Simulation summary

## Pt3Ir3Hf2B2 (P4mm)
MACE-MPA-0 (machine-learned potential) results
lowest zone-centre optic mode frequency (negative when imaginary): -57.35 1/cm

## NiPdCo5 (Cm)
EAM (force field) results
bulk modulus B_0: 172 GPa

## Al2Ga2B3As7 (I-4m2), +2.4% strain along [100], no Poisson relaxation
LDA results
theoretical lowest direct band-gap energy E_dir: 0.486 eV

## Cu3PTe4 (I-42m), (100) in-plane biaxial strain of +2%
GGA-PBEsol results
volume per atom: 25 Å^3/atom

## CuIrF8 (Imm2), [100] axis strained uniaxially by -2.25%
GGA-PBEsol results
maximum distance from Ir to its first-shell neighbors: 1.921 angstrom
avg. transverse strain ε_T: 0.632 %

## HgSnSeTe (Pm), (100) in-plane biaxial strain of +1.6%
rev-vdW-DF2 results
remark: doubtful: the k-mesh, or the interpolation on it, may be too coarse
density of states within about 0.2 eV of the Fermi energy: 0.437 states/eV per atom

## In3GaS6 (R3), +1.5% biaxial strain in the (0001) plane
r²SCAN results
m_e*: 0.09 m_e

## Al3NiRhRu (P4mm)
PET-OMat-S (machine-learned potential) results
volume per atom: 13 Å^3/atom